{"compound": "InGa2BN4", "space_group": "R3m, #160", "method": "DFT (PBEsol)", "volume per atom [Å³/atom]": 11.0}
{"compound": "Mo5Al2C2N", "space_group": "R-3m, #166", "method": "DFT (LDA)", "near-Fermi-level density of states (DOS, window half-width ≈ 0.2 eV) [states/eV per atom]": 0.818}
{"compound": "HfNb3O8", "space_group": "R-3m, #166", "method": "MACE-MPA-0 (machine-learned potential)", "lowest zone-center optical phonon frequency (negative if imaginary) [1/cm]": 69.01}
{"compound": "CsNa2P", "space_group": "Fm-3m, #225", "method": "OFR2", "calculated minimum direct band gap [eV]": 1.309}